Computed values

ZnRh2O4 in Fd-3m, temperature: 900, bands: hse06, carriers: electrons, doping: 19 by strained cells' stresses (r2SCAN) → P-wave modulus (AMSET input) 285 GPa
Ca3Cu2Zn2P4 in P-3m1, temperature: 300, bands: hse06, carriers: electrons, doping: 19 by strained cells' stresses (r2SCAN) → P-wave modulus (AMSET input) 150 GPa